Computed values

zinc-blende AlAs in F-43m, Mo on Al's site by DD-RSH-CAM => ZPL energy for hole capture by the 0 charge state 1.15 eV, lattice relaxation energy for hole capture by the 0 charge state 0.27 eV, average vibrational quantum for hole capture by a center of charge 0 33 meV, lower-bound estimate of the Huang–Rhys parameter S for hole trapping in charge state 0 8.3, classical barrier ΔE_b for non-radiative hole capture in the 0 charge state 0.71 eV, emission peak energy for radiative hole capture in charge state 0 0.88 eV
MgZn3Se4 (magnesium zinc selenide) in P-43m, cubic, Ge_Se, alloy with ordered site occupancies by r2SCAN with HSE06 band edges => ZPL energy for hole capture by the -1 charge state 1.49 eV, lattice relaxation energy for hole capture by the -1 charge state 0.38 eV, average vibrational quantum for hole capture by a center of charge -1 23 meV, lower-bound estimate of the Huang–Rhys parameter S for hole trapping in charge state -1 16.5, classical barrier ΔE_b for non-radiative hole capture in the -1 charge state 0.81 eV, full width at half maximum of the emission band at 300 K for hole capture at charge -1 0.34 eV
MgZnO2 (magnesium zinc oxide) in Pmc21, orthorhombic, Mo_i, alloy with ordered site occupancies by DD-RSH-CAM (remark: a lower state may be missing; the guest may have taken a host atom's site; this method missed its lab check on levels) => ZPL energy for hole capture by the +3 charge state 2.89 eV, lattice relaxation energy for hole capture by the +3 charge state 1.66 eV, emission peak energy for radiative hole capture in charge state +3 1.23 eV, full width at half maximum of the emission band at 300 K for hole capture at charge +3 0.85 eV
zinc-blende GeSi in F-43m, Ce on Ge's site by HSE06 (remark: a charge may not be stable; not converged with the cell's size; not checked against measurements) => zero-phonon energy for electron capture at a centre of charge 0 0.71 eV, relaxation energy for electron capture in charge state 0 0.23 eV, mean phonon energy of the q → q − 1 electron-capture transition with q = 0 23 meV, S (Huang–Rhys, lower bound) for e⁻ capture at q = 0 9.8, classical electron capture barrier for charge state 0 0.24 eV, PL band maximum ħω_max for radiative capture of a CBM electron in charge state 0 0.48 eV
InAl3P4 (indium aluminum phosphide) in P-43m, cubic, Ir_In, alloy with ordered site occupancies by HSE06 => ZPL energy for hole capture by the -1 charge state 1.40 eV, lattice relaxation energy for hole capture by the -1 charge state 0.24 eV, average vibrational quantum for hole capture by a center of charge -1 37 meV, lower-bound estimate of the Huang–Rhys parameter S for hole trapping in charge state -1 6.5, classical barrier ΔE_b for non-radiative hole capture in the -1 charge state 1.36 eV, emission peak energy for radiative hole capture in charge state -1 1.15 eV
cristobalite-like GeSe2 in I-42d, interstitial Mo by DD-RSH-CAM (remark: a lower state may be missing; this method missed its lab check on levels) => ZPL energy for hole capture by the +1 charge state 1.55 eV, lattice relaxation energy for hole capture by the +1 charge state 0.21 eV, average vibrational quantum for hole capture by a center of charge +1 21 meV, lower-bound estimate of the Huang–Rhys parameter S for hole trapping in charge state +1 9.9, classical barrier ΔE_b for non-radiative hole capture in the +1 charge state 2.14 eV, emission peak energy for radiative hole capture in charge state +1 1.34 eV
orthorhombic Sb2Se3 in Pnma, vanadium (V, which isn't a vacancy) on Sb's site, on the 4c site with 5 Se neighbours at a mean 2.84 Å by HSE06 (remark: this method missed its lab check on levels) => zero-phonon energy for electron capture at a centre of charge 0 0.76 eV, relaxation energy for electron capture in charge state 0 0.45 eV, mean phonon energy of the q → q − 1 electron-capture transition with q = 0 22 meV, S (Huang–Rhys, lower bound) for e⁻ capture at q = 0 20.3, classical electron capture barrier for charge state 0 0.05 eV
wurtzite beryllium monoxide, Se_O by r2SCAN with HSE06 band edges => zero-phonon energy for electron capture at a centre of charge +1 7.14 eV, relaxation energy for electron capture in charge state +1 1.43 eV, mean phonon energy of the q → q − 1 electron-capture transition with q = +1 92 meV, S (Huang–Rhys, lower bound) for e⁻ capture at q = +1 15.7, classical electron capture barrier for charge state +1 5.69 eV, emission linewidth at 300 K for electron capture by the +1 charge state 0.88 eV
MgZnSe2 (magnesium zinc selenide) in P-4m2, tetragonal, Pb_Zn, alloy with ordered site occupancies by DD-RSH-CAM => zero-phonon energy for electron capture at a centre of charge +1 2.22 eV, relaxation energy for electron capture in charge state +1 0.41 eV, mean phonon energy of the q → q − 1 electron-capture transition with q = +1 27 meV, S (Huang–Rhys, lower bound) for e⁻ capture at q = +1 15.1, classical electron capture barrier for charge state +1 2.02 eV, PL band maximum ħω_max for radiative capture of a CBM electron in charge state +1 1.82 eV
InAl3As4 (indium aluminum arsenide) in P-43m, cubic, Re_Al, alloy with ordered site occupancies by r2SCAN with HSE06 band edges => zero-phonon energy for electron capture at a centre of charge +1 1.34 eV, relaxation energy for electron capture in charge state +1 0.09 eV, emission linewidth at 300 K for electron capture by the +1 charge state 0.16 eV
Ga7AlAs8 (gallium aluminum arsenide) in F-43m, cubic, Ag_Al, alloy with ordered site occupancies by HSE06 (remark: may be too deep) => zero-phonon energy for electron capture at a centre of charge -1 0.62 eV, relaxation energy for electron capture in charge state -1 0.10 eV, mean phonon energy of the q → q − 1 electron-capture transition with q = -1 25 meV, S (Huang–Rhys, lower bound) for e⁻ capture at q = -1 3.9, classical electron capture barrier for charge state -1 0.69 eV, PL band maximum ħω_max for radiative capture of a CBM electron in charge state -1 0.52 eV
rhombohedral LaAlO3 in R-3c, interstitial As by r2SCAN with HSE06 band edges (remark: a lower state may be missing) => zero-phonon energy for electron capture at a centre of charge +3 2.77 eV, relaxation energy for electron capture in charge state +3 1.62 eV, mean phonon energy of the q → q − 1 electron-capture transition with q = +3 56 meV, S (Huang–Rhys, lower bound) for e⁻ capture at q = +3 29.0, classical electron capture barrier for charge state +3 0.20 eV, emission linewidth at 300 K for electron capture by the +3 charge state 0.80 eV
Al4Sb3As in P-43m, cubic, B_i, alloy with ordered site occupancies by DD-RSH-CAM (remark: a lower state may be missing; a charge may not be stable; this method missed its lab check on levels) => ZPL energy for hole capture by the 0 charge state 1.01 eV, lattice relaxation energy for hole capture by the 0 charge state 0.44 eV, average vibrational quantum for hole capture by a center of charge 0 19 meV, lower-bound estimate of the Huang–Rhys parameter S for hole trapping in charge state 0 23.2, classical barrier ΔE_b for non-radiative hole capture in the 0 charge state 0.18 eV, emission peak energy for radiative hole capture in charge state 0 0.57 eV
GaAl3P4 (gallium aluminum phosphide) in P-43m, cubic, Co_Al, alloy with ordered site occupancies by r2SCAN with HSE06 band edges (remark: this method missed its lab check on levels) => zero-phonon energy for electron capture at a centre of charge 0 1.59 eV, relaxation energy for electron capture in charge state 0 0.28 eV, mean phonon energy of the q → q − 1 electron-capture transition with q = 0 37 meV, S (Huang–Rhys, lower bound) for e⁻ capture at q = 0 7.7, classical electron capture barrier for charge state 0 1.49 eV, emission linewidth at 300 K for electron capture by the 0 charge state 0.31 eV
monoclinic As2Se3 in P21/c, vanadium (V, which isn't a vacancy) on As's site, on the 4e site with 3 Se neighbours at a mean 2.42 Å by r2SCAN+rVV10 with HSE06 band edges (remark: this method missed its lab check on levels) => ZPL energy for hole capture by the -1 charge state 1.35 eV, lattice relaxation energy for hole capture by the -1 charge state 0.23 eV, average vibrational quantum for hole capture by a center of charge -1 21 meV, lower-bound estimate of the Huang–Rhys parameter S for hole trapping in charge state -1 11.0, classical barrier ΔE_b for non-radiative hole capture in the -1 charge state 1.37 eV, full width at half maximum of the emission band at 300 K for hole capture at charge -1 0.26 eV
silicon carbodiimide nitride in Aea2, orthorhombic, Mo_C by DD-RSH-CAM => zero-phonon energy for electron capture at a centre of charge +1 4.23 eV, relaxation energy for electron capture in charge state +1 1.84 eV, mean phonon energy of the q → q − 1 electron-capture transition with q = +1 77 meV, classical electron capture barrier for charge state +1 0.78 eV, PL band maximum ħω_max for radiative capture of a CBM electron in charge state +1 2.39 eV, emission linewidth at 300 K for electron capture by the +1 charge state 0.93 eV
wurtzite CdS in P63mc, interstitial Mn by r2SCAN+rVV10 with HSE06 band edges (remark: a lower state may be missing) => ZPL energy for hole capture by the +1 charge state 1.96 eV, lattice relaxation energy for hole capture by the +1 charge state 0.61 eV, average vibrational quantum for hole capture by a center of charge +1 14 meV, lower-bound estimate of the Huang–Rhys parameter S for hole trapping in charge state +1 42.4, classical barrier ΔE_b for non-radiative hole capture in the +1 charge state 0.75 eV, full width at half maximum of the emission band at 300 K for hole capture at charge +1 0.42 eV
ZrSiO4 in I41/amd, W on Zr's site by DD-RSH-CAM => ZPL energy for hole capture by the 0 charge state 4.66 eV, lattice relaxation energy for hole capture by the 0 charge state 1.62 eV, average vibrational quantum for hole capture by a center of charge 0 64 meV, lower-bound estimate of the Huang–Rhys parameter S for hole trapping in charge state 0 25.2, classical barrier ΔE_b for non-radiative hole capture in the 0 charge state 1.42 eV, emission peak energy for radiative hole capture in charge state 0 3.04 eV
YAG (yttrium aluminium garnet), Cu_Al, 16a site, CN = 6 (O), d_avg = 1.92 Å by DD-RSH-CAM (remark: this method missed its lab check on levels) => zero-phonon energy for electron capture at a centre of charge 0 4.86 eV, relaxation energy for electron capture in charge state 0 1.43 eV, mean phonon energy of the q → q − 1 electron-capture transition with q = 0 77 meV, S (Huang–Rhys, lower bound) for e⁻ capture at q = 0 18.5, classical electron capture barrier for charge state 0 2.06 eV, PL band maximum ħω_max for radiative capture of a CBM electron in charge state 0 3.43 eV
Mg3CdTe4 in P-43m, Ge on Te's site, an ordered alloy by DD-RSH-CAM => ZPL energy for hole capture by the -1 charge state 1.80 eV, lattice relaxation energy for hole capture by the -1 charge state 0.51 eV, average vibrational quantum for hole capture by a center of charge -1 24 meV, lower-bound estimate of the Huang–Rhys parameter S for hole trapping in charge state -1 21.1, classical barrier ΔE_b for non-radiative hole capture in the -1 charge state 0.81 eV, emission peak energy for radiative hole capture in charge state -1 1.29 eV
InAl7N8 (indium aluminum nitride) in Cm, monoclinic, Li_Al, ordered compound, not a random alloy, Wyckoff site 2a, 4 × N at d_avg = 1.91 Å by DD-RSH-CAM (remark: a lower state may be missing) => zero-phonon energy for electron capture at a centre of charge -1 2.94 eV, relaxation energy for electron capture in charge state -1 0.88 eV, mean phonon energy of the q → q − 1 electron-capture transition with q = -1 74 meV, S (Huang–Rhys, lower bound) for e⁻ capture at q = -1 11.9, classical electron capture barrier for charge state -1 1.22 eV, PL band maximum ħω_max for radiative capture of a CBM electron in charge state -1 2.07 eV
MgAl2O4 spinel in Fd-3m, Pd on Al's site by DD-RSH-CAM => ZPL energy for hole capture by the -1 charge state 4.62 eV, lattice relaxation energy for hole capture by the -1 charge state 1.61 eV, average vibrational quantum for hole capture by a center of charge -1 69 meV, lower-bound estimate of the Huang–Rhys parameter S for hole trapping in charge state -1 23.4, classical barrier ΔE_b for non-radiative hole capture in the -1 charge state 1.40 eV, emission peak energy for radiative hole capture in charge state -1 3.01 eV
Ge4SeS3 in P-1, triclinic, Pd_i, alloy with ordered site occupancies by DD-RSH-CAM (remark: a lower state may be missing; a charge may not be stable; this method missed its lab check on levels) => zero-phonon energy for electron capture at a centre of charge +1 1.18 eV, relaxation energy for electron capture in charge state +1 0.34 eV, PL band maximum ħω_max for radiative capture of a CBM electron in charge state +1 0.84 eV, emission linewidth at 300 K for electron capture by the +1 charge state 0.32 eV
GeSi3 in P-4m2, Ce on Ge's site, an ordered alloy by DD-RSH-CAM (remark: a charge may not be stable; this method missed its lab check on levels) => ZPL energy for hole capture by the -1 charge state 0.50 eV, lattice relaxation energy for hole capture by the -1 charge state 0.16 eV, average vibrational quantum for hole capture by a center of charge -1 26 meV, lower-bound estimate of the Huang–Rhys parameter S for hole trapping in charge state -1 6.4, classical barrier ΔE_b for non-radiative hole capture in the -1 charge state 0.17 eV, emission peak energy for radiative hole capture in charge state -1 0.33 eV
InAlP2 (indium aluminum phosphide) in P-4m2, tetragonal, Cr_i by HSE06 (remark: a lower state may be missing; a less sure level; a charge may not be stable; this method missed its lab check on levels) => zero-phonon energy for electron capture at a centre of charge +2 2.07 eV, relaxation energy for electron capture in charge state +2 0.19 eV, mean phonon energy of the q → q − 1 electron-capture transition with q = +2 39 meV, S (Huang–Rhys, lower bound) for e⁻ capture at q = +2 5.0, classical electron capture barrier for charge state +2 4.56 eV, PL band maximum ħω_max for radiative capture of a CBM electron in charge state +2 1.88 eV
zincblende aluminum monophosphide in F-43m, cubic, Sr_Al by HSE06 (remark: not checked against measurements) => zero-phonon energy for electron capture at a centre of charge 0 1.32 eV, relaxation energy for electron capture in charge state 0 0.42 eV, mean phonon energy of the q → q − 1 electron-capture transition with q = 0 34 meV, classical electron capture barrier for charge state 0 0.48 eV, PL band maximum ħω_max for radiative capture of a CBM electron in charge state 0 0.89 eV, emission linewidth at 300 K for electron capture by the 0 charge state 0.37 eV
hafnium zirconate in P21, monoclinic, Mn_Zr, alloy with ordered site occupancies by DD-RSH-CAM (remark: this method missed its lab check on levels) => zero-phonon energy for electron capture at a centre of charge -1 3.86 eV, relaxation energy for electron capture in charge state -1 1.66 eV, mean phonon energy of the q → q − 1 electron-capture transition with q = -1 70 meV, S (Huang–Rhys, lower bound) for e⁻ capture at q = -1 23.6, classical electron capture barrier for charge state -1 0.73 eV, PL band maximum ħω_max for radiative capture of a CBM electron in charge state -1 2.21 eV
zincblende zinc monosulfide in F-43m, cubic, P_Zn by HSE06 => ZPL energy for hole capture by the 0 charge state 1.91 eV, lattice relaxation energy for hole capture by the 0 charge state 1.03 eV, average vibrational quantum for hole capture by a center of charge 0 17 meV, lower-bound estimate of the Huang–Rhys parameter S for hole trapping in charge state 0 59.2, classical barrier ΔE_b for non-radiative hole capture in the 0 charge state 0.19 eV, emission peak energy for radiative hole capture in charge state 0 0.88 eV
stibnite diantimony trisulfide, W_Sb, 4c site, 5-fold coordinated by sulfur, average site–S distance 2.70 Å by r2SCAN+rVV10 with HSE06 band edges (remark: a charge may not be stable) => ZPL energy for hole capture by the +1 charge state 1.03 eV, lattice relaxation energy for hole capture by the +1 charge state 0.30 eV, average vibrational quantum for hole capture by a center of charge +1 32 meV, lower-bound estimate of the Huang–Rhys parameter S for hole trapping in charge state +1 9.6, classical barrier ΔE_b for non-radiative hole capture in the +1 charge state 0.43 eV, full width at half maximum of the emission band at 300 K for hole capture at charge +1 0.31 eV
galena (lead monosulfide), Mo_i by DD-RSH-CAM (remark: a lower state may be missing; a charge may not be stable; this method missed its lab check on levels) => zero-phonon energy for electron capture at a centre of charge +4 0.36 eV, relaxation energy for electron capture in charge state +4 0.42 eV, mean phonon energy of the q → q − 1 electron-capture transition with q = +4 25 meV, S (Huang–Rhys, lower bound) for e⁻ capture at q = +4 16.6, classical electron capture barrier for charge state +4 0.00 eV
lead zirconate titanate 50/50 in R3m, rhombohedral, Ir_Pb, 3a site, CN = 9 (O), d_avg = 2.77 Å by HSE06 (remark: a lower state may be missing) => zero-phonon energy for electron capture at a centre of charge 0 2.05 eV, relaxation energy for electron capture in charge state 0 0.92 eV, mean phonon energy of the q → q − 1 electron-capture transition with q = 0 61 meV, S (Huang–Rhys, lower bound) for e⁻ capture at q = 0 15.1, classical electron capture barrier for charge state 0 0.35 eV, PL band maximum ħω_max for radiative capture of a CBM electron in charge state 0 1.13 eV
cubic scandium sesquioxide, Li_Sc, 8a site, CN = 6 (O), d_avg = 2.12 Å by r2SCAN with HSE06 band edges + a polaron self-interaction correction => zero-phonon energy for electron capture at a centre of charge -1 4.38 eV, relaxation energy for electron capture in charge state -1 1.13 eV, mean phonon energy of the q → q − 1 electron-capture transition with q = -1 61 meV, S (Huang–Rhys, lower bound) for e⁻ capture at q = -1 18.6, classical electron capture barrier for charge state -1 2.34 eV, emission linewidth at 300 K for electron capture by the -1 charge state 0.68 eV